Simulation summary

* Ti2Pt2GeSn (R3m): rev-vdW-DF2 hole mass (harmonic mean over directions) 0.744 m_e
* Sr2AsCl (R-3m): AM05 hole mass (harmonic mean over directions) 0.600 m_e, shear modulus (Hill average) 19.82 GPa, Young's modulus (Hill average) 49.40 GPa, elastic constant C11 66.53 GPa, elastic constant C12 20.89 GPa
* CaZnCl$_4$ (I4$_1$/a, no. 88): SOGGA (remark: doubtful) hole mass (harmonic mean over directions) 1.489 m_e
* FrAu$_3$S$_2$ (P$\bar{3}$m1, no. 164): DFT-r2SCAN hole mass (harmonic mean over directions) 0.653 m_e
* BTeF (R3m, no. 160): DFT (LDA) hole mass (harmonic mean over directions) 0.268 m_e, shear modulus (Hill average) 24.26 GPa, Young's modulus (Hill average) 59.08 GPa, elastic constant C11 137.2 GPa, elastic constant C12 22.75 GPa
* YSc$_6$InN$_8$ (Cmmm, no. 65): BEEF-vdW hole mass (harmonic mean over directions) 0.406 m_e
* Mg$_4$ZnS$_4$Te (I$\bar{4}$, no. 82): DFT-PBEsol (remark: doubtful) hole mass (harmonic mean over directions) 0.672 m_e
* Ag$_2$PtF$_6$ (R$\bar{3}$, no. 148): DFT (LDA) (remark: doubtful: it relaxed to a cell whose proportions differ from the given one's by over 8%) hole mass (harmonic mean over directions) 4.133 m_e, shear modulus (Hill average) 7.58 GPa, Young's modulus (Hill average) 21.65 GPa, elastic constant C11 101.1 GPa, elastic constant C12 76.29 GPa
* Pb6S5Te (C2/m): DFT-PBEsol (remark: doubtful: the gap is so narrow that the bands may be inverted) hole mass (harmonic mean over directions) 0.108 m_e
* MgGeS$_3$ (R$\bar{3}$, no. 148): revTPSS hole mass (harmonic mean over directions) 0.663 m_e
* Rb2TiBr2Cl4 (I4/mmm): DFT-r2SCAN (remark: doubtful) hole mass (harmonic mean over directions) 1.373 m_e
* Mg2CdZnS4 (P-42m): TASK hole mass (harmonic mean over directions) 0.644 m_e
* MgAl$_2$TiO$_6$ (R$\bar{3}$, no. 148): DFT-PBEsol (remark: doubtful) hole mass (harmonic mean over directions) 1.090 m_e
* ScIn$_2$YN$_4$ (C2/m, no. 12): DFT (LDA) (remark: doubtful) hole mass (harmonic mean over directions) 0.592 m_e
* Sc$_2$TiGeO$_7$ (Cm, no. 8): DFT-r2SCAN (remark: doubtful) hole mass (harmonic mean over directions) 4.557 m_e
* GaAl$_4$As$_3$Sb$_2$ (R3m, no. 160): DFT (LDA) hole mass (harmonic mean over directions) 0.172 m_e
* K$_5$H$_4$Br (Immm, no. 71): HLE17 hole mass (harmonic mean over directions) 4.413 m_e
* Al$_4$P$_3$N (R3m, no. 160): rev-vdW-DF2 hole mass (harmonic mean over directions) 0.367 m_e
* Mg$_2$BN$_2$I (C2/c, no. 15): DFT-r2SCAN hole mass (harmonic mean over directions) 1.365 m_e
* RbScS$_2$O$_8$ (P$\bar{3}$m1, no. 164): DFT (LDA) (remark: doubtful) hole mass (harmonic mean over directions) 3.103 m_e
* ordered In$_{0.25}$Ga$_{0.75}$Sb (Pmm2, no. 25): TASK hole mass (harmonic mean over directions) 0.070 m_e
* ordered Sr$_{0.2}$Ca$_{0.8}$O (C2/m, no. 12): DFT-r2SCAN hole mass (harmonic mean over directions) 0.889 m_e
* NaIrS$_2$ (P6$_3$/mmc, no. 194): DFT-PBEsol hole mass (harmonic mean over directions) 1.033 m_e, shear modulus (Hill average) 26.09 GPa, Young's modulus (Hill average) 70.29 GPa, elastic constant C11 174.1 GPa, elastic constant C12 65.90 GPa
* Li$_2$BaCaP$_2$ (P$\bar{3}$m1, no. 164): DFT-PBEsol hole mass (harmonic mean over directions) 0.215 m_e, shear modulus (Hill average) 35.55 GPa, Young's modulus (Hill average) 85.52 GPa, elastic constant C11 102.8 GPa, elastic constant C12 21.76 GPa